First-principles data

Compound	Symmetry	Theory	Remark	ΔE<sub>f</sub> [eV/atom]	lab value
PbHg<sub>3</sub>S<sub>3</sub>Te	Pmn2<sub>1</sub>, #31	r2SCAN	-	-0.3	-
Mg4SSeTe2	R3m, rhombohedral	r2SCAN+SOC	doubtful: it includes the strain energy of another functional's geometry	-1.3	-
PbAg<sub>2</sub>GeS<sub>2</sub>Se<sub>2</sub>	C2, #5	WC	doubtful: it includes the strain energy of another functional's geometry	-0.3	-
Ti<sub>3</sub>TeSe	Cmcm, #63	HSE06+D3(BJ)	-	-0.9	-
AgCuBr<sub>2</sub>Cl<sub>2</sub>	C2, #5	rVV10	not the ground state	-0.6	-
Ti2SnPtSe8	P2/m	optB86b-vdW	doubtful: it includes the strain energy of another functional's geometry	-0.7	-
Pb<sub>5</sub>SSe<sub>3</sub>Te	R3m, #160	r2SCAN+SOC	doubtful: it includes the strain energy of another functional's geometry	-0.5	-
Cu3Ga3SiSe8	P-4	HSE06	-	-0.6	-
NbB4	Immm	r2SCAN	-	-0.1	-
Ta<sub>4</sub>SiCN<sub>2</sub>	Pmm2, #25	optB88-vdW	-	-0.5	-
BiSn<sub>3</sub>In<sub>2</sub>Au<sub>4</sub>Sb<sub>2</sub>	I-42m, #121	optB86b-vdW	doubtful: it includes the strain energy of another functional's geometry	-0.1	-
Zn<sub>2</sub>Pb<sub>3</sub>SeTe<sub>4</sub>	R3m, #160	HSE06	-	-0.4	-
AcNaTe<sub>2</sub>	P6<sub>3</sub>/mmc, #194	PBEsol+SOC	doubtful: it includes the strain energy of another functional's geometry	-1.3	-
Al<sub>2</sub>In<sub>3</sub>P<sub>2</sub>Sb<sub>3</sub>	R3m, #160	optB88-vdW	doubtful: it includes the strain energy of another functional's geometry	-0.2	-
HfTi<sub>4</sub>C<sub>4</sub>	I4/m, #87	PBEsol	-	-0.9	-
AlGa<sub>3</sub>AsN<sub>3</sub>	Pm, #6	r2SCAN	-	-0.4	-
In<sub>4</sub>GaPd	P4/mmm, #123	N12	-	-0.1	-
Ag<sub>2</sub>MgGeO<sub>4</sub>	I-4, #82	RPA@r2SCAN	-	-1.5	-
ZnCd<sub>2</sub>BeS<sub>4</sub>	R3m, #160	optB86b-vdW	doubtful: it includes the strain energy of another functional's geometry	-0.8	-
Ag4Sn2S2Te3Se	P1	PBEsol	-	-0.1	-
Al<sub>2</sub>InP<sub>2</sub>Sb	Cm, #8	PBEsol	-	-0.3	-
CuPdZr<sub>2</sub>	P4/mmm, #123	AM05	-	-0.4	-
SnMgCl<sub>6</sub>	R-3, #148	MACE-MPA-0 (machine-learned potential)	-	-1.3	-
CuPt	Pmma	WC	doubtful: it includes the strain energy of another functional's geometry	-0.1	-
ReRbCl<sub>6</sub>	R-3, #148	rev-vdW-DF2	doubtful: it includes the strain energy of another functional's geometry	-1.1	-
Mn<sub>2</sub>YGe<sub>2</sub>	I4/mmm, #139	LDA	-	-0.5	-
InZn<sub>3</sub>ScO<sub>6</sub>	R3m, #160	LDA	-	-2.1	-
HfGe<sub>3</sub>O<sub>8</sub>	P2/m, #10	PBEsol	-	-2.1	-
Zn<sub>3</sub>MgS<sub>4</sub>	C2/m, #12	r2SCAN	-	-0.9	-
GaScInB<sub>2</sub>N<sub>5</sub>	Cm, #8	r2SCAN+D3(BJ)	-	-0.7	-
CdNa<sub>2</sub>GeSe<sub>2</sub>S<sub>2</sub>	C2, #5	vdW-DF3-opt1	-	-0.8	-
KNO<sub>2</sub>	Cm, #8	LDA	-	-1.3	formation enthalpy -370.2 kJ/mol (monoclinic, 298 K)